## PbMn3 (space group Fm-3m, no. 225)
vdW-DF-cx results
remark: not the ground state
magnetic moment per atom: 2.7 μ_B/atom